First-principles data

Hf(NEtMe)4 adsorbed on amorphous Al2O3 with 7.2 OH per nm², coverage 0.45 per nm², intact; r2SCAN+rVV10 (remark: one small patch, and a learned potential made the glass; the surface is metastable, as it has a lower form; at best metastable, as a reacted form is lower in r2SCAN+rVV10); deformation energy of the surface: 1.05 eV; deformation energy of the adsorbate: 1.49 eV; interaction energy of the deformed adsorbate and surface: -4.45 eV; nonlocal dispersion term of the adsorption energy: -0.93 eV
VOCl3 on α-cristobalite SiO2(101) with 4.9 single silanols per nm², non-dissociative adsorption, θ = 0.61 nm⁻²; r2SCAN+rVV10; deformation energy of the surface: 0.16 eV; deformation energy of the adsorbate: 0.55 eV; interaction energy of the deformed adsorbate and surface: -1.24 eV; nonlocal dispersion term of the adsorption energy: -0.30 eV; zero-point energy change on adsorption: 0.02 eV; highest harmonic wavenumber of the adsorbate: 1081 cm-1
CH2 on a Si(100)-(2×1) slab whose dimer atoms each carry one H, non-dissociative adsorption, θ = 0.85 nm⁻²; r2SCAN+rVV10 (remark: at best metastable, as a reacted form is lower in r2SCAN+rVV10; a bond of the surface opens); deformation energy of the surface: 3.06 eV; deformation energy of the adsorbate: 0.32 eV; interaction energy of the deformed adsorbate and surface: -4.91 eV; nonlocal dispersion term of the adsorption energy: -0.12 eV; zero-point energy change on adsorption: 0.22 eV; highest harmonic wavenumber of the adsorbate: 3078 cm-1